{"compound": "AgAl3Ti2", "space_group": "P63/mmc", "method": "DFT-r2SCAN", "theoretical bandgap [eV]": 0.00}
{"compound": "Y6IrTeSe", "space_group": "P-62c", "method": "DFT-r2SCAN", "formation energy [eV per atom]": -1.00}